Calculated properties

The reaction aniline → C6H6N* + H* (by C-H scission) on Ru (10-10), bare (lateral cell area: 0.92 nm²) was studied in rev-vdW-DF2//r2SCAN+rVV10 (remark: not checked against measurements; its electronic state is in doubt; r2SCAN+rVV10's magnetism here may be an artefact), where its reaction energy from the separated reactants to the adsorbed products equals -3.28 eV. Within transition-state theory on optB88-vdW//r2SCAN+rVV10, NH3 adsorbed on a full inhibitor layer of (dimethylamino)trimethylsilane (bound by SiMe3(NMe2) + H* → SiC3H9* + C2H7N; 2.8 per nm²) on amorphous SiO2 with 4.1 OH per nm² (1.45 nm² cell, gas at 10 Pa) (remark: r2SCAN+rVV10 missed its lab check on layers' densities and losses; one patch of a glass that a learned potential made; the slab has a lower form) is found to have a log10 of the equilibrium fractional coverage by the intact molecule at 250 °C, ignoring reactions of -7.6. An ordered monolayer of the phosphonic acid C11H25O3P (R-PO(OH)2 → RPO3H* + H*, R = undecyl, H* on a surface anion) on bare α-Al2O3(0001) slab (2-molecule cell, 3.41 molecules/nm²) was studied in r2SCAN+rVV10 on rev-vdW-DF2 geometries (remark: this kind of calculation missed its lab check; such changes were mostly too negative; protons moved, so the layer isn't quite the equation's product; includes a rearrangement of the surface), where its work function shift relative to the uncoated surface, from the vacuum potential step in the absence of band bending equals 0.15 eV. the gas-phase EI fragmentation TaCl2Br2 + e⁻ → [TaClBr2]⁺ + Cl + 2e⁻ was studied in CCSD(T)//ωB97X-D3(BJ) (remark: not checked against measurements), where its Eth (thermochemical, 0 K) equals 11.71 eV. The reaction Ga-O + H2 → Ga-H + H-O of one molecule with one Ga-O bond in InGaZnO4 (amorphous) (at one 1.89 Å bond of the attacked GaO5 unit, selected for low transition-state energy, the leaving O bound to 2 Ga and 1 Zn at 96° and 149° from the bond) was studied in PBE0-D3(BJ) on r2SCAN+rVV10 geometries (remark: a learned potential made the glass; reducing the cations instead may be far more favourable; the attacked bond doesn't fully break), where its calculated Γ-point band gap of the cell at the transition state equals 3.46 eV and its calculated band gap Eg of the simulation cell (Γ point, product) equals 3.36 eV. The reaction C4H10O3P* + H2 → BuPO3H2 + H* at a full inhibitor layer of butylphosphonic acid (bound by BuPO3H2 + OH* → PC4H10O3* + H2O; 4.5 per nm²) on hydroxylated ZrO2(-111) in the monoclinic phase, with 4.5 bridging OH/nm² (lateral cell area: 1.33 nm²) was studied in ωB97M-V//r2SCAN+rVV10 (remark: r2SCAN+rVV10 missed its lab check on layers' densities and losses; other bonds change too; the reference surface relaxed to a lower form), where its reaction energy from the separated reactants to the adsorbed products equals 2.91 eV, its reaction energy from the separated reactants to the separated products equals 3.53 eV and its product desorption energy equals 0.61 eV. Within DFT (r2SCAN), Mn migration by the vacancy mechanism in Rh (space group Fm-3m) (path: the lowest for long-range travel, on Rh's site, paired with a vacancy of Rh) (remark: a rival form or path lies close; the same calculation in PBEsol missed its lab check) is found to have a ΔVm (> 0 if the migration barrier rises under compression) of 2.1 Å^3, a strain derivative of the migration barrier for biaxial strain in the (111) plane (tensile positive), minimum over orientations of -75 meV/%, a strain derivative of the migration barrier for biaxial strain in the (111) plane (tensile positive), maximum over orientations of -46 meV/%, a minimum strain derivative of the migration barrier over orientations, uniaxial stress along [100] (tensile strain positive) of -110 meV/% and a largest (most positive) strain coefficient of the migration energy among orientations, under uniaxial tension along [100] of 34 meV/%. interfacial Ti at coincident Cu(111)/Ru(0001) (Γ = 1/0.72 atoms/nm², 13:12 interface supercell, twisted by 16.1°, Ru lattice strained -2.7% and -2.7%) was studied in DFT-PBEsol (remark: not checked against measurements; an idealized interface, with no sites tried inside the Ru), where its solute binding energy at the most stable site relative to a substitutional site in bulk Cu, negative if bound equals -0.96 eV. Within DLPNO-CCSD(T)/CBS//B3LYP-D4 plus ωB97M-V/SMD solvation, Si–N bond cleavage by aqueous HF2⁻ in the silicon nitride cluster model Si(OH)3-NHSiH3 (associative attack at 1 molar etchant, with 3 more water molecules included explicitly) (remark: this method missed its lab check) is found to have a relative free energy of the product complex (PC) at 25 °C, with the sum of the isolated reactants set to zero of -35.9 kJ/mol. Within scalar-relativistic r2SCAN, an isolated neutral Be–Ag atom pair (lowest of the calculated electronic states) is found to have an energy spacing of the two most stable electronic configurations identified at an interatomic distance of 0.125 Å of 0.74 eV, an energy spacing of the two most stable electronic configurations identified at an interatomic distance of 0.15 Å of 0.69 eV, an energy spacing of the two most stable electronic configurations identified at an interatomic distance of 0.2 Å of 0.39 eV, an energy spacing of the two most stable electronic configurations identified at an interatomic distance of 0.5 Å of 0.85 eV, an energy spacing of the two most stable electronic configurations identified at an interatomic distance of 0.6 Å of 0.54 eV and an energy spacing of the two most stable electronic configurations identified at an interatomic distance of 0.7 Å of 0.33 eV. An O atom (bonded to 4 Hf at 2.15 to 2.24 Å; 5.1 Å into the amorphous HfO2 from the interface) in a stack of amorphous HfO2 on amorphous In2O3 was studied in r2SCAN ΔSCF on HSE06 geometries (remark: atoms' shifts narrowly missed their lab check; one small model of the interface; includes this model's interface dipole), where its O 1s XPS peak shift towards higher binding energy from the average position inside the amorphous In2O3 equals 0.20 eV. Nb substituting for Sc at the (111) antiphase boundary in ScAl3 (space group Pm-3m, No. 221) (R = 1/2[1-10]) was studied in r2SCAN (VASP), where its niobium Bader net charge at the nearest site to the fault plane equals -0.4 e, its d_min(Nb–Al) at the site closest to the fault plane equals 2.725 Å, its off-center displacement of Nb at the site closest to the fault plane equals 0.08 Å, its Q_Bader(Nb), far from the fault equals -0.3 e, its smallest niobium–aluminum separation well away from the fault equals 2.859 Å and its off-center displacement of Nb far from the fault equals 0.01 Å. the gas-phase dissociative ionization e⁻ + InMe3(NHMe2) → InMe3 + HNMe2⁺ + 2 e⁻ was studied in PBE0-D3(BJ)//ωB97X-D3(BJ) (remark: not checked against measurements), where its Eth (thermochemical, 0 K) equals 8.80 eV. the SiH3O⁻ + HfCl3 fragmentation channel in DEA to gaseous HfCl3(OSiH3) was studied in r2SCAN-D4//ωB97X-D3(BJ) (remark: not checked against measurements), where its Eth (thermochemical, 0 K) equals 2.84 eV. Within binary-encounter-Bethe (BEB) theory on Hartree-Fock orbitals with an ωB97M-V threshold, gaseous AlCl2Br (name: bromodichloroaluminium) (remark: not checked against measurements) is found to have a total electron-impact ionization cross section Q_ion(100 eV) of 11.5 Å², a total electron-impact ionization cross section Q_ion(200 eV) of 8.75 Å², a total electron-impact ionization cross section Q_ion(500 eV) of 4.94 Å² and a total electron-impact ionization cross section Q_ion(1000 eV) of 2.95 Å². Within PBE0-D3(BJ)//ωB97X-D3(BJ), gaseous TaEtCl (name: chloro(ethyl)tantalum) (remark: a ground state's spin is unsure) is found to have a ΔE_elec (quartet − doublet) of -0.05 eV. Within DFT (r2SCAN), an O atom (bonded to 3 In and 1 Ga; 3.14 Å from the defect) at interstitial H (charge -1; as H on metal; nearest metals In at 1.8 Å, In at 2.1 Å, Ga at 3.3 Å, Zn at 3.4 Å and In at 3.6 Å) in amorphous indium gallium zinc oxide with an atomic ratio of In:Ga:Zn = 2:2:1 (remark: not checked against measurements; a learned potential made the glass; usually not the lowest form at this charge; without the cell's charged background, about 0.2 eV higher per unit of positive charge; with the core hole its sign may differ) is found to have an initial-state O 1s core-level binding energy shift relative to the O average in the defect-free film of 0.09 eV and an O 1s binding energy shift without final-state effects, relative to the same atom in the absence of the defect of -0.14 eV. the gas-phase reaction MgMe2 → MgMe + Me was studied in r2SCAN-D4//PBE0-D3(BJ) (remark: not checked against measurements), where its BDE at 298 K equals 240.9 kJ/mol. Within DFT-PBEsol, monoclinic P21/c Hf0.5Zr0.5O2 with 3.12% cation-site Ca doping and 1.56% of O sites vacant for charge compensation (+3% biaxial strain relative to the polar phase's (001) plane, lowest-energy orientation for this phase, one Zr16Hf15CaO63 SQS cell) (remark: not checked against measurements) is found to have a relative energy with respect to the ferroelectric Pca2_1 film of -112.4 meV per formula unit. the gas-phase dissociative electron attachment e⁻ + Al(nPr)Cl2 → AlCl2⁻ + nPr was studied in PBE0-D3(BJ)//ωB97X-D3(BJ) (remark: not checked against measurements), where its Eth (thermochemical, 0 K) equals 0.99 eV. Within PBE0-D3(BJ)//ωB97X-D3(BJ), the gas-phase dissociative ionization e⁻ + MoCp2(OH) → MoCp2 + OH⁺ + 2 e⁻ (remark: not checked against measurements) is found to have an Eth (thermochemical, 0 K) of 15.97 eV. Within transition-state theory with Eckart tunneling on r2SCAN-D4//ωB97X-D3(BJ), the ligand redistribution AlH(CH3)2(g) + SiH2Cl2(g) → AlH2(CH3)(g) + SiHCl2CH3(g) (remark: not checked against measurements) is found to have a log₁₀ of the second-order rate constant (cm³ molecule⁻¹ s⁻¹) in the infinite-pressure limit at 100 °C of -23.5, a log₁₀ of the second-order rate constant (cm³ molecule⁻¹ s⁻¹) in the infinite-pressure limit at 200 °C of -21.8, a log₁₀ of the second-order rate constant (cm³ molecule⁻¹ s⁻¹) in the infinite-pressure limit at 300 °C of -20.7 and a log₁₀ of the second-order rate constant (cm³ molecule⁻¹ s⁻¹) in the infinite-pressure limit at 400 °C of -19.8. Within hybrid DFT (HSE06), (Y,Ti):HfO2, tetragonal P42/nmc, 6.25% Y plus 3.12% Ti cation-site substitution with compensating vacancies on 1.56% of O sites (fully relaxed Hf29Y2TiO63 supercell, one special quasi-random structure) (remark: not checked against measurements; the tetragonal cell is distorted, and is tetragonal only on average) is found to have a calculated energy gap (counting any defect levels) of 5.48 eV. Within hybrid DFT (HSE06), interstitial H next to interstitial O in diamond cubic Si (space group Fd-3m) (charge 0, spin 1/2, about Cs symmetry, nucleus: Si with 1 H at 1.56 Å, 1 O at 1.62 Å and 2 Si at 2.30 Å, 3.02 Å from the atom with the most spin) (remark: this charge is never the stable one; probably depends on the cell's size; the isotropic part lacks core polarization) is found to have a ²⁹Si A-tensor principal component of least magnitude of -77.3 MHz, a ²⁹Si principal hyperfine coupling constant (intermediate in magnitude) of -77.5 MHz and a silicon-29 hyperfine interaction along the principal axis of strongest coupling of -115 MHz.